## solid Zn(C9H16NO)2 (C9H16NO has SMILES CCCCN=C(C)C=C(C)[O-]), molecular crystal, SG P-1, 2 f.u./primitive cell
r2SCAN+rVV10//rev-vdW-DF2 results
remark: the same calculation in rev-vdW-DF2 missed its lab check on differences between like compounds; melting and decomposition are ignored
vapour pressure at 25 °C expressed as log₁₀(p/Pa): -6.7
vapour pressure at 125 °C expressed as log₁₀(p/Pa): -0.2
vapour pressure at 175 °C expressed as log₁₀(p/Pa): 2.0
vapour pressure at 225 °C expressed as log₁₀(p/Pa): 3.7
T_sub(P_vap = 1 Torr): 452 K

## solid AlCl3, layered structure, space group C2/m, 2 formula units per primitive cell
PBE0-D4//rev-vdW-DF2 results
remark: the same calculation in rev-vdW-DF2 missed its lab check on differences between like compounds; melting and decomposition are ignored
vapour pressure at 25 °C expressed as log₁₀(p/Pa): -5.0
vapour pressure at 100 °C expressed as log₁₀(p/Pa): -0.3
vapour pressure at 150 °C expressed as log₁₀(p/Pa): 1.9
vapour pressure at 200 °C expressed as log₁₀(p/Pa): 3.6
T_sub(P_vap = 1 Torr): 429 K

## crystalline Mo(C6H6)(CO)3, molecular crystal, SG P21/m, 2 f.u./primitive cell
rev-vdW-DF2 results
remark: this method missed its lab check on differences between like compounds; melting and decomposition are ignored; this method overstates metal-organics' vapor pressures, on average over tenfold; a very soft mode may overstate the entropy and pressure; this functional's sublimation energies depend on the pseudopotentials
vapour pressure at 25 °C expressed as log₁₀(p/Pa): -2.4
vapour pressure at 75 °C expressed as log₁₀(p/Pa): 0.2
vapour pressure at 125 °C expressed as log₁₀(p/Pa): 2.1
vapour pressure at 175 °C expressed as log₁₀(p/Pa): 3.5
T_sub(P_vap = 1 Torr): 400 K

## crystalline Fe(C5H5)2, molecular crystal, SG P21/c, 2 f.u./primitive cell
r2SCAN+rVV10//rev-vdW-DF2 results
remark: the same calculation in rev-vdW-DF2 missed its lab check on differences between like compounds; melting and decomposition are ignored
vapour pressure at 0 °C expressed as log₁₀(p/Pa): -0.7
vapour pressure at 25 °C expressed as log₁₀(p/Pa): 0.5
vapour pressure at 50 °C expressed as log₁₀(p/Pa): 1.5
vapour pressure at 100 °C expressed as log₁₀(p/Pa): 3.2
T_sub(P_vap = 1 Torr): 339 K

## solid Zr(C7H7)(C5H5) (C7H7 has SMILES C1=CC=C[CH-]C=C1), orthorhombic molecular crystal, Pnma (No. 62), Z = 4
PBE0-D4//rev-vdW-DF2 results
remark: the same calculation in rev-vdW-DF2 missed its lab check on differences between like compounds; melting and decomposition are ignored; this method overstates metal-organics' vapor pressures, on average over tenfold; a very soft mode may overstate the entropy and pressure
vapour pressure at 25 °C expressed as log₁₀(p/Pa): 0.1
vapour pressure at 75 °C expressed as log₁₀(p/Pa): 2.3
vapour pressure at 125 °C expressed as log₁₀(p/Pa): 3.9
vapour pressure at 175 °C expressed as log₁₀(p/Pa): 5.1
T_sub(P_vap = 1 Torr): 344 K

## solid Ni(C4H7N2O2)2 (C4H7N2O2 has SMILES CC(=N[O-])C(C)=NO), molecular crystal, space group C2/c
PBE0-D4//rev-vdW-DF2 results
remark: the same calculation in rev-vdW-DF2 missed its lab check on differences between like compounds; melting and decomposition are ignored; this method overstates metal-organics' vapor pressures, on average over tenfold; the crystal has an imaginary mode
vapour pressure at 25 °C expressed as log₁₀(p/Pa): -7.0
vapour pressure at 200 °C expressed as log₁₀(p/Pa): 1.6
vapour pressure at 250 °C expressed as log₁₀(p/Pa): 3.0
vapour pressure at 300 °C expressed as log₁₀(p/Pa): 4.1
T_sub(P_vap = 1 Torr): 491 K

## solid Ga(MeCN)Cl3, molecular crystal, space group P21/c
r2SCAN+rVV10//rev-vdW-DF2 results
remark: the same calculation in rev-vdW-DF2 missed its lab check on differences between like compounds; melting and decomposition are ignored
vapour pressure at 25 °C expressed as log₁₀(p/Pa): -4.9
vapour pressure at 125 °C expressed as log₁₀(p/Pa): 0.1
vapour pressure at 175 °C expressed as log₁₀(p/Pa): 1.7
vapour pressure at 225 °C expressed as log₁₀(p/Pa): 3.0
T_sub(P_vap = 1 Torr): 462 K

## solid Pr(C5HMe4)3 (C5HMe4 has SMILES Cc1c(C)c(C)[cH-]c1C), molecular crystal, space group R-3, 2 formula units per primitive cell
PBE0-D4//rev-vdW-DF2 results
remark: the same calculation in rev-vdW-DF2 missed its lab check on differences between like compounds; melting and decomposition are ignored; this method overstates metal-organics' vapor pressures, on average over tenfold
vapour pressure at 25 °C expressed as log₁₀(p/Pa): -3.7
vapour pressure at 200 °C expressed as log₁₀(p/Pa): 4.0
vapour pressure at 250 °C expressed as log₁₀(p/Pa): 5.3
vapour pressure at 300 °C expressed as log₁₀(p/Pa): 6.3
T_sub(P_vap = 1 Torr): 412 K

## solid Ta(C9H20N3)(NMe2)4 (C9H20N3 has SMILES CCN=C([N-]C(C)(C)C)N(C)C), molecular crystal, SG P21/c, 4 f.u./primitive cell
r2SCAN+rVV10//rev-vdW-DF2 results
remark: the same calculation in rev-vdW-DF2 missed its lab check on differences between like compounds; melting and decomposition are ignored
vapour pressure at 25 °C expressed as log₁₀(p/Pa): -5.9
vapour pressure at 125 °C expressed as log₁₀(p/Pa): -0.3
vapour pressure at 175 °C expressed as log₁₀(p/Pa): 1.6
vapour pressure at 225 °C expressed as log₁₀(p/Pa): 3.1
T_sub(P_vap = 1 Torr): 464 K

## crystalline MoOF4, 1D chain structure, P21/c, 8 f.u. per primitive cell
PBE0-D4//rev-vdW-DF2 results
remark: the same calculation in rev-vdW-DF2 missed its lab check on differences between like compounds; melting and decomposition are ignored
vapour pressure at -75 °C expressed as log₁₀(p/Pa): -1.8
vapour pressure at -25 °C expressed as log₁₀(p/Pa): 1.5
vapour pressure at 25 °C expressed as log₁₀(p/Pa): 3.7
T_sub(P_vap = 1 Torr): 261 K

## solid C3H9B (SMILES CB(C)C), molecular crystal, SG C2/c, 4 f.u./primitive cell
r2SCAN-D4//rev-vdW-DF2 results
remark: the same calculation in rev-vdW-DF2 missed its lab check on differences between like compounds; melting and decomposition are ignored; the volume may be wrong, to judge by measurements
vapour pressure at -175 °C expressed as log₁₀(p/Pa): -2.3
vapour pressure at -125 °C expressed as log₁₀(p/Pa): 3.1
vapour pressure at -75 °C expressed as log₁₀(p/Pa): 5.8
vapour pressure at 25 °C expressed as log₁₀(p/Pa): 8.3
T_sub(P_vap = 1 Torr): 135 K

## solid form of W(C2HF6P)(CO)5 containing the C2HF6P moiety (SMILES FC(F)(F)PC(F)(F)F), molecular crystal, SG P-1, 2 f.u./primitive cell
PBE0-D4//rev-vdW-DF2 results
remark: the same calculation in rev-vdW-DF2 missed its lab check on differences between like compounds; melting and decomposition are ignored; this method overstates metal-organics' vapor pressures, on average over tenfold; a very soft mode may overstate the entropy and pressure
vapour pressure at -50 °C expressed as log₁₀(p/Pa): -1.4
vapour pressure at 0 °C expressed as log₁₀(p/Pa): 2.2
vapour pressure at 25 °C expressed as log₁₀(p/Pa): 3.5
vapour pressure at 50 °C expressed as log₁₀(p/Pa): 4.6
T_sub(P_vap = 1 Torr): 272 K

## solid Ru(C5H4F)2 (C5H4F has SMILES Fc1cc[cH-]c1), hypothetical P21/c molecular crystal with 4 formula units in the primitive cell, packing taken from the Fe analog
r2SCAN-D4//rev-vdW-DF2 results
remark: the same calculation in rev-vdW-DF2 missed its lab check on differences between like compounds; melting and decomposition are ignored; this method overstates metal-organics' vapor pressures, on average over tenfold
vapour pressure at 25 °C expressed as log₁₀(p/Pa): 0.9
vapour pressure at 75 °C expressed as log₁₀(p/Pa): 3.0
vapour pressure at 125 °C expressed as log₁₀(p/Pa): 4.6
T_sub(P_vap = 1 Torr): 326 K

## solid Co(tBu-amd)2, molecular crystal, space group Aea2, 2 formula units per primitive cell
r2SCAN+rVV10//rev-vdW-DF2 results
remark: the same calculation in rev-vdW-DF2 missed its lab check on differences between like compounds; melting and decomposition are ignored; a very soft mode may overstate the entropy and pressure
vapour pressure at 25 °C expressed as log₁₀(p/Pa): -2.7
vapour pressure at 75 °C expressed as log₁₀(p/Pa): 0.5
vapour pressure at 125 °C expressed as log₁₀(p/Pa): 2.9
T_sub(P_vap = 1 Torr): 380 K

## solid Sn(StBu)4, molecular crystal, SG P-421c, 2 f.u./primitive cell
r2SCAN-D4//rev-vdW-DF2 results
remark: the same calculation in rev-vdW-DF2 missed its lab check on differences between like compounds; melting and decomposition are ignored; this method overstates metal-organics' vapor pressures, on average over tenfold
vapour pressure at 25 °C expressed as log₁₀(p/Pa): -2.5
vapour pressure at 150 °C expressed as log₁₀(p/Pa): 3.4
vapour pressure at 200 °C expressed as log₁₀(p/Pa): 4.8
vapour pressure at 250 °C expressed as log₁₀(p/Pa): 6.0
T_sub(P_vap = 1 Torr): 389 K

## crystalline In(acac)3, hypothetical P21/c molecular crystal with 4 formula units in the primitive cell, packing taken from the Cr analog
PBE0-D4//rev-vdW-DF2 results
remark: the same calculation in rev-vdW-DF2 missed its lab check on differences between like compounds; melting and decomposition are ignored; this method overstates metal-organics' vapor pressures, on average over tenfold; a very soft mode may overstate the entropy and pressure
vapour pressure at 25 °C expressed as log₁₀(p/Pa): -0.9
vapour pressure at 50 °C expressed as log₁₀(p/Pa): 0.8
vapour pressure at 100 °C expressed as log₁₀(p/Pa): 3.5
vapour pressure at 150 °C expressed as log₁₀(p/Pa): 5.5
T_sub(P_vap = 1 Torr): 346 K

## solid Ru(C9H12)(C10H8) (C9H12 has SMILES C1=CC2CC=CC(C1)C2, C10H8 has SMILES c1ccc2ccccc2c1), molecular crystal, SG P-1, 2 f.u./primitive cell
PBE0-D4//rev-vdW-DF2 results
remark: the same calculation in rev-vdW-DF2 missed its lab check on differences between like compounds; melting and decomposition are ignored; this method overstates metal-organics' vapor pressures, on average over tenfold
vapour pressure at 25 °C expressed as log₁₀(p/Pa): -2.4
vapour pressure at 100 °C expressed as log₁₀(p/Pa): 1.3
vapour pressure at 150 °C expressed as log₁₀(p/Pa): 3.0
vapour pressure at 200 °C expressed as log₁₀(p/Pa): 4.4
T_sub(P_vap = 1 Torr): 395 K

## solid Zn(C14H28N3OS)2 (C14H28N3OS has SMILES CC(C)N(C(=O)N=C([S-])N(C(C)C)C(C)C)C(C)C), crystallizing as discrete molecules in P21, with Z = 2 for the primitive cell
r2SCAN-D4//rev-vdW-DF2 results
remark: the same calculation in rev-vdW-DF2 missed its lab check on differences between like compounds; melting and decomposition are ignored; this method overstates metal-organics' vapor pressures, on average over tenfold; a very soft mode may overstate the entropy and pressure
vapour pressure at 25 °C expressed as log₁₀(p/Pa): -6.9
vapour pressure at 200 °C expressed as log₁₀(p/Pa): 3.1
vapour pressure at 250 °C expressed as log₁₀(p/Pa): 4.7
vapour pressure at 300 °C expressed as log₁₀(p/Pa): 6.1
T_sub(P_vap = 1 Torr): 447 K